Calculations on Au2Co2TeO6 in C2/m (+4.5% biaxial strain in the (010) plane, other dimensions held) with DFT (PBEsol) yield a density of states within about 0.4 eV of the Fermi level of 0.598 states/eV per atom, a spin polarisation near the Fermi level of -62.09 %, a largest spin moment on one atom of 2.536 μB, an energy relative to the unstrained cell of 39.02 meV/atom and a mean in-plane stress, positive in tension of 9.478 GPa.
With DFT (PBEsol), we obtain for tetragonal Zr<sub>4</sub>Hf<sub>5</sub>Ti<sub>3</sub>V<sub>4</sub> in I4mm a density of 9.013 g/cm³, a mean distance to the nearest neighbour of 2.795 Å, a lattice constant a of 6.474 Å, a lattice constant c of 14.11 Å and a mean distance from the Hf site to its first shell of neighbours of 3.003 Å.